DFT-r2SCAN run on Ca2 Nb1 O6 Sc1 (C2/m) finished: pressure derivative of the band gap = 15.1 meV/GPa, calculated band-gap deformation potential dE_g/d ln V = -2.53 eV, calculated slope of the minimum direct gap vs. ln(V/V0) = -1.83 eV, bulk modulus of elasticity = 167 GPa